Calculated properties

According to DFT-r2SCAN, rhombohedral Ga$_5$Cu$_3$V$_{12}$N$_4$ (R3) has a heat of formation of -0.73 eV atom⁻¹. According to DFT-r2SCAN, rhombohedral RuCa$_3$O$_6$ (R$\bar{3}$) has a volumetric mass density of 3.86 g/cm3, a decomposition energy (negative if stable) of 10 meV/atom, a cohesive energy of 5.37 eV atom⁻¹ and an electronic DOS g(E$_F$) of 0.48 per eV per atom. According to rev-vdW-DF2, monoclinic PdSiS$_3$ (C2/m) has a mean atomic volume of 20.8 Å³/atom. According to DFT-r2SCAN, tetragonal Mo$_3$LaN$_5$ (P4/mmm) has a mean atomic volume of 12.2 Å³/atom.